Calculated properties

Formula  Case  Method  Remark  Result
gas-phase reaction Cu(P(CH3)3)Cp → Cu(P(CH3)3) + Cp  -  ωB97M(2)//PBE0-D3(BJ)  not checked against measurements  ΔH_298K of reaction 396.0 kJ mol⁻¹
InGaZnO4 (amorphous, low density, 5.24 g/cm³)  O atom (bonded to 2 In and 1 Zn; 2.51 Å from the defect) at interstitial H (charge -1; as a hydroxyl; nearest metals Ga at 2.4 Å, Zn at 2.5 Å, Zn at 2.5 Å, In at 2.6 Å and In at 3.1 Å)  LAK on r2SCAN geometries  such values missed their lab check; a learned potential made the glass; metals trap two of the electrons, and in HSE06 such forms are almost never as stable as charge +1; includes a lasting rearrangement of the glass; the sign means little, as η is near 1  ¹⁷O NMR quadrupolar coupling parameter C_Q -3.24 MHz
gas-phase dissociative ionization e⁻ + Mn(MeCp)(CO)3 → Mn(CO)3⁺ + MeCp + 2 e⁻  -  B2GP-PLYP-D3(BJ)//ωB97X-D3(BJ)  this method's mean absolute error is over its lab check's limit; the double hybrid and the other functionals disagree  0 K thermochemical threshold energy 12.90 eV
W (110), bare  reaction Mo(C6H6)2 → C12H11Mo* + H* (by C-H scission) at a full inhibitor layer of aniline (bound by aniline → C6H6N* + ½ H2; 2.0 per nm²), supercell area 1.48 nm², p_gas = 10 Pa  transition-state theory on r2SCAN+rVV10  not checked against measurements; a spectator ligand has slipped on or left its metal; an unconfirmed saddle; other bonds change too; with estimated vibrations  Arrhenius activation energy of the reaction from the adsorbed state at 250 °C 0.92 eV; log₁₀ of the Arrhenius prefactor for the surface reaction starting from the adsorbed state, in s⁻¹, at 250 °C 11.9; decadic logarithm of the rate coefficient in s⁻¹ for reaction out of the adsorbed state at 250 °C 3.1; common logarithm of the rate coefficient for the reverse process (per second) at 250 °C 9.4
amorphous SiBCN (hydrogen content 8 at.%, cell composition Si28B24N54C8H10)  reaction B-C + NH3 → B-NH2 + H-C of one molecule with one B-C bond, at one representative 1.57 Å B–C bond, attacked B coordinated by 2 N and 1 C, leaving C by 2 B and 2 Si at 108°, 113° and 114° to that bond  PBE0-D3(BJ) on r2SCAN+rVV10 geometries  barely checked against measurements; the glass is a bond-switching model; this glass's gap and easiest reactions may be those of defects; probably about 0.2 eV too low, to judge by coupled cluster on molecules  E(TS) − E(free molecule) − E(empty glass) 1.60 eV; E_a (from the molecule's lowest state next to the bond) 2.15 eV
gas-phase reaction Lu(OEt)3 → LuH(OEt)2 + MeCHO  -  transition-state theory on PBE0-D3(BJ)  not checked against measurements; the saddle lies below the separated products  log10 k∞ (s⁻¹) at 200 °C -7.2; log10 k∞ (s⁻¹) at 300 °C -2.7; log10 k∞ (s⁻¹) at 400 °C 0.5
reaction of the HF2⁻ anion with SiH2(OH)–Ge(GeH3)3 (model compound for SiGe) that cleaves the Si–Ge linkage in water  3 additional explicit H₂O, etchant at 1 mol L⁻¹, associative reaction path  ωB97M-V/SMD//B3LYP-D4  this method missed its lab check; ωB97M-V's barriers for Ge and SiGe are far above those from measured etch rates  gas-phase electronic contribution to the activation free energy at 25 °C -53.3 kJ mol⁻¹; continuum solvation correction ΔΔG_solv to the free-energy barrier at 25 °C 42.2 kJ mol⁻¹; ZPE correction to the activation free energy at 25 °C 2.5 kJ mol⁻¹; ΔH_therm contribution to ΔG‡(25 °C) -1.6 kJ mol⁻¹; activation entropy term −TΔS‡ at 25 °C 61.2 kJ mol⁻¹
reaction HCl* → Cl* + H* on Si-terminated tetragonal MoSi2(112) precovered with 8.1 Cl per nm²  1.24 nm² of surface per periodic cell  harmonic transition-state theory on r2SCAN+rVV10//rev-vdW-DF2  the same calculation in rev-vdW-DF2 missed its lab check on clean surfaces' barriers; the surface itself rearranges; the layer has a lower arrangement that the search missed; counts from the reactant's rearranged layer; the top may be too high, as its layer is in a higher form than the reactant's; may include a further rebuilding of the surface  log10 of the reverse rate coefficient in s⁻¹ per surface site at 300 °C, for unit coverages of the reacting species 3.9